Computed values

[r2SCAN] NiIrSn4 (space group P4/mmm): states at the Fermi level per eV per atom of its element (Ni 3d) = 0.32, states at the Fermi level per eV per atom of its element (Ir 5d) = 0.21, states at the Fermi level per eV per atom of its element (Sn 5s) = 0.062, states at the Fermi level per eV per atom of its element (Sn 5p) = 0.20
[r²SCAN+rVV10] calcium selenogallate (space group Cccm): energy above hull = 10 meV/atom, cohesive energy = 3.89 eV/atom, density = 4.72 g/cm³; vs expt.: CaGa2Se4 (BaIn2Se4 type, Fddd): density = 4.68 g/cm³ (directly measured density)
[r2SCAN] DyFe6Ga6 (space group Immm): states at the Fermi level = 0.40 per eV per atom
[r2SCAN] Y2Pd9Sn (space group P4/mmm): interband ε2 (3 eV) = 17, interband ε2 (5 eV) = 9.0
[HSE06] RbCoInCl6 (space group C2): calculated least direct gap = 4.47 eV
[r2SCAN] La3Ni4 (space group Cmcm): mean Bader basin volume (La) = 22.9 Å³, mean Bader basin volume (Ni) = 17.9 Å³
[r²SCAN+rVV10] TlInICl (space group R3m): volume = 36 Å³/atom
[r2SCAN] BaInF5 (space group P21/c): nearest neighbours (In–F) = 2.05 Å, nearest neighbours (Ba–F) = 2.63 Å
[r2SCAN] Rb2LiVO4 (space group Cmc2_1): field gradient Vzz (Li) = 0.156 ×10²¹ V/m², field gradient's asymmetry (Li) = 0.41, quadrupole coupling size (Li) = 0.151 MHz, highest NQR line (Li) = 0.077 MHz, field gradient Vzz (V) = 2.55 ×10²¹ V/m², field gradient's asymmetry (V) = 0.32
[r2SCAN] YZn6Ga2 (space group P4/mmm): interband ε2 (0.5 eV) = 57, interband ε2 (0.75 eV) = 44, interband ε2 (1 eV) = 48, interband ε2 (1.25 eV) = 45, interband ε2 (1.5 eV) = 51, interband ε2 (2 eV) = 26
[r2SCAN] Pt2AuZn7 (space group P3m1): resistivity times mean free path along worst axis = 15.5 ×10⁻¹⁶ Ω m²
[r2SCAN] Mn3ZnC (space group Pm-3m): absorption of a small sphere in water (400 to 700 nm) = 16 μm²/μm³, absorption of a small sphere in water (700 to 1350 nm) = 6.0 μm²/μm³
[r2SCAN] Y3Fe2Si4 (space group C2/m): plasma frequency = 1.62 eV, rms Fermi velocity = 2.32 ×10⁵ m/s, resistivity times mean free path = 48.4 ×10⁻¹⁶ Ω m², lowest plasma frequency = 1.23 eV, highest plasma frequency = 1.98 eV, resistivity times mean free path along best axis = 35.5 ×10⁻¹⁶ Ω m²
[r²SCAN+rVV10 shifted to the HSE06 gap] CsSbO3 (space group R-3): refractive index at long wavelengths = 1.78, electronic permittivity = 3.18, refractive index at 589 nm = 1.81, birefringence at long wavelengths = 0.017, birefringence at 589 nm = 0.018, Abbe number = 40
[r2SCAN] Ta4Cr3 (space group P6/mmm): states at Fermi level with spin-orbit coupling = 0.74 per eV per atom, cohesive energy with spin-orbit coupling = 5.73 eV/atom
[r²SCAN+U+rVV10] V2(OH)2BrCl (space group P3m1): calculated band gap = 2.9 eV
[r2SCAN] La5Cu6O4S7 (space group Imma): volume = 18 Å³/atom
[r2SCAN] Y2Rh5Ga4 (space group Fmmm): plasma frequency = 3.38 eV, rms Fermi velocity = 4.10 ×10⁵ m/s, resistivity times mean free path = 20.1 ×10⁻¹⁶ Ω m², lowest plasma frequency = 2.06 eV, highest plasma frequency = 5.01 eV, resistivity times mean free path along best axis = 10.7 ×10⁻¹⁶ Ω m²
[r²SCAN+rVV10] ordered SnSe0.5S1.5 (space group Pm): field gradient Vzz (Se) = -5.43 ×10²¹ V/m², field gradient's asymmetry (Se) = 0.47
[r2SCAN] SmTbO2Se (space group P3m1): volume = 18 Å³/atom
[r2SCAN] Sc4AuC2P (space group P-6m2): reflectance (450 nm) = 54 %, reflectance (550 nm) = 54 %, reflectance (633 nm) = 51 %, reflectance (650 nm) = 50 %
[r2SCAN] Cs3Tl(SeO4)2 (space group P-3m1): volume = 21 Å³/atom
[r2SCAN] U2Ti (space group P6/mmm): mean Bader basin volume (U) = 21.8 Å³, mean Bader basin volume (Ti) = 10.8 Å³
[r²SCAN+U] LiFeAlF6 (space group P42nm): volume = 10 Å³/atom
[r²SCAN+rVV10] C10H8O2 (space group P2_1): elastic constant (C46) = -4.6 GPa
[r²SCAN+rVV10] Na2AmCl6 (space group P4_2/mnm): formation energy = -2.0 eV/atom
[r²SCAN shifted to the HSE06 gap] Rb2K2PuO6 (space group C2/m): refractive index at 589 nm (at 17° from a) = 1.87, refractive index at 589 nm (at 39° from c) = 1.88, refractive index at 589 nm (along b) = 1.91
[r2SCAN] Rb2Ti2O5 (space group C2/m): electron mass (along b) = 1.8 m_e, electron mass (along a) = 3.6 m_e
[r²SCAN+rVV10] Ba2LaAl2Sb4 (space group C2/m): nearest neighbours (Al–Sb) = 2.68 Å, nearest neighbours (La–Sb) = 3.24 Å, nearest neighbours (Ba–Sb) = 3.55 Å
[r²SCAN+rVV10] AmCl3·6H2O (space group P2/c): net magnetic moment = 0.3 μB/atom
[r2SCAN] Sc5TiPd6 (space group Immm): resistivity times mean free path along worst axis = 12.8 ×10⁻¹⁶ Ω m²
[r²SCAN+rVV10] Fr2NaPuAt6 (space group Fm-3m): net magnetic moment = 0.5 μB/atom